First-principles data

Sn3Ge3Si4 (R3m) / HSE06 / volume 25.0 Å³ per atom
ordered BaZr0.5Ti0.5O3 (Fm-3m, cubic), uniaxial strain ∥ [111]: +0.75% / r²SCAN / volume 13.8 Å³ per atom
Ru2Al3 (I4/mmm, tetragonal), (110) plane strained biaxially by -4.5%, remaining dimensions unchanged / PBEsol / lowest optical phonon at the zone centre (negative if imaginary) 151.3 cm⁻¹
Co2HfSi2 (I4/mmm, tetragonal) / LDA / density of states within about 0.2 eV of the Fermi level 0.484 states/eV per atom
Sc2SbTe (P4/mmm) / HSE06 (remark: doubtful: it includes the strain energy of another functional's geometry) / formation energy -1.22 eV per atom
YGaN2 (P3m1) / PET-OMat-S (machine-learned potential) / volume 15.2 Å³ per atom
Mg3Zn3Se4Te2 (P3m1) / PBEsol / mean electron effective mass 0.15 electron masses
aluminum selenide (Cc, monoclinic), (001) plane strained biaxially by +2%, remaining dimensions unchanged / HLE16 / mean electronic relative permittivity 4.622 / long-wavelength refractive index (mean over directions) 2.150